First-principles data

HSE06 hybrid DFT run on orthorhombic Hf0.5Zr0.5O2(100) film on an amorphous SiO2 substrate, Si atom (bonded to 3 O at 1.54 to 1.55 Å; 2.2 Å from the defect's centre; 3.4 Å into the amorphous SiO2 from the interface) at an O vacancy (charge +2; 3.3 Å into the amorphous SiO2 from the interface) in a stack (remark: one small model of the interface; the alloy is an ordered stand-in) finished: Si IAO charge (ground state) = 1.94 e